DFT results

Task: estimate the hybrid DFT (HSE06) result for a (0001)-oriented Zr3NO surface (R-3, rhombohedral) (5.2 Å thick).
Answer: work function 4.40 eV

Q: What does DFT (r2SCAN) give for a (110) film of TiNbMnRu (about 9 Å thick, with Co for the outermost Mn)?
A: The work function is 4.53 eV.

Task: estimate the HISS result for the (001) surface of Mg4Co (C2/c) (3.9 Å film) (remark: doubtful).
Answer: work function 3.26 eV

Task: estimate the DFT (r2SCAN) result for a (100)-oriented slab of Ru4Ni3 (film thickness ~8 Å, {221}-oriented with respect to the parent cubic axes, Rh in place of the outermost Ru).
Answer: work function 4.65 eV

Task: estimate the DFT-PBEsol result for the (10-10) surface of W5Mo3 (R32) (4.1 Å film).
Answer: work function 4.41 eV

Task: estimate the hybrid DFT (HSE06) result for a (110)-oriented slab of Zr5NO2 (film thickness ~10 Å, plane indexed on the ordered lattice, C replacing the outermost O atoms).
Answer: work function 3.24 eV

Task: estimate the r2SCAN+rVV10 result for the (100) surface of YTiGe (I4/mmm) (6.0 Å film).
Answer: work function 3.74 eV

Task: estimate the DFT (r2SCAN) result for the (110) surface of Ta3Ni2 (I4/mmm) (8.9 Å film).
Answer: work function 4.66 eV

Task: estimate the DFT-PBEsol result for a (110)-oriented Ti4FePd3 surface (P4/mmm, tetragonal) (6.0 Å thick).
Answer: work function 4.19 eV

Q: What does DFT-PBEsol give for a (100)-oriented MnFeHfSi2 surface (I-4m2, tetragonal) (7.4 Å thick)?
A: The work function is 4.59 eV.

Task: estimate the DFT-PBEsol result for a (100)-oriented PdIn surface (C2/m, monoclinic) (12.2 Å thick).
Answer: work function 4.30 eV

Task: estimate the DFT-PBEsol result for a (100)-oriented MnAu3 surface (I4/mmm, tetragonal) (8.0 Å thick).
Answer: work function 4.89 eV

Q: What does DFT (LDA) give for an atomically thin sheet of ScGeSe3 (Cmc21, orthorhombic) (number of layers: 2)?
A: The work function is 5.80 eV.

Q: What does DFT (LDA) give for a neutral chlorine antisite on the selenium site (ClSe) in a sheet of ScSeCl (36-site supercell) (remark: doubtful)?
A: The work function is 4.98 eV.

Q: What does hybrid DFT (HSE06) give for a (001)-oriented slab of SrIr4Ga2Ge4 (film thickness ~9 Å, plane indexed on the ordered lattice, Si replacing the outermost Ge atoms)?
A: The work function is 4.69 eV.

Task: estimate the DFT-PBEsol result for a (11-20)-oriented Fe2Co surface (P-6m2, hexagonal) (7.3 Å thick) (remark: doubtful: the cells may differ in a second way, such as a distortion that only some of them made, so their differences needn't come from the stated change).
Answer: work function 4.21 eV

Task: estimate the DFT-PBEsol result for the (010) surface of BaPtZn3 (Cmc21) (18.0 Å film) (remark: doubtful: the cells may differ in a second way, such as a distortion that only some of them made, so their differences needn't come from the stated change).
Answer: work function 2.95 eV

Task: estimate the rev-vdW-DF2 result for a (11-20)-oriented BaZnGa surface (P63/mmc, hexagonal) (4.4 Å thick).
Answer: work function 2.99 eV

Task: estimate the r2SCAN+rVV10 result for the (001) surface of rock-salt YSe (Fm-3m) (14.2 Å film).
Answer: work function 2.83 eV

Q: What does DFT (r2SCAN) give for a (100)-oriented CrP surface (I41md, tetragonal) (10.5 Å thick) (remark: doubtful)?
A: The work function is 4.65 eV.

Q: What does r2SCAN+D3(BJ)-ATM give for a neutral iodine antisite on the thallium site (ITl) in a sheet of LaTlI (24-site supercell) (remark: doubtful)?
A: The work function is 4.08 eV.

Q: What does DFT-PBEsol give for a (110)-oriented Y5SbBi4 surface (I4/m, tetragonal) (13.9 Å thick)?
A: The work function is 4.04 eV.

Task: estimate the DFT (LDA) result for a (10-10)-oriented slab of Y3NiIn5 (thickness ≈ 13 Å, indices referred to the ordered cell).
Answer: work function 3.86 eV

Task: estimate the DFT (LDA) result for a (10-10)-oriented LaAgAl4Ge2 surface (R-3m, rhombohedral) (3.7 Å thick).
Answer: work function 4.34 eV

Q: What does DFT (LDA) give for a neutral Ni vacancy in a sheet of NiTeS (36-atom cell) (remark: doubtful)?
A: The work function is 4.55 eV.

In experiments on SnSe (Pnma), the work function is 3.9 eV.
Q: What does optB88-vdW give for the (110) surface of rock-salt SnSe (Fm-3m) (6.3 Å film)?
A: The work function is 4.44 eV.

Task: estimate the DFT (r2SCAN) result for a (100)-oriented slab of LaPdSb2 (t ≈ 9 Å, outermost Sb atoms replaced with Bi).
Answer: work function 3.71 eV

Task: estimate the r2SCAN+SOC result for the (110) surface of ScPtAgIn (F-43m) (9.3 Å film).
Answer: work function 4.19 eV

Task: estimate the TM result for a (10-10)-oriented NiAuSn6 surface (R-3, rhombohedral) (5.5 Å thick).
Answer: work function 4.25 eV

Task: estimate the DFT-PBEsol result for a (001)-oriented IrPtGe2 surface (P21/m, monoclinic) (18.6 Å thick).
Answer: work function 4.58 eV

Q: What does DFT (LDA) give for a (001)-oriented Ni8Al surface (I4/mmm, tetragonal) (7.0 Å thick)?
A: The work function is 4.82 eV.

Q: What does DFT (r2SCAN) give for a (110)-oriented Ba2Zn surface (I4/mmm, tetragonal) (14.3 Å thick)?
A: The work function is 2.45 eV.